{"formula": "NbNiB", "sg": "Cmcm", "case": "(010) surface, no spin", "xc": "r2SCAN", "work function [eV]": 4.96}
{"formula": "B2 AuZn", "sg": "Pm-3m", "case": "(110) surface", "xc": "r2SCAN", "work function [eV]": 4.86}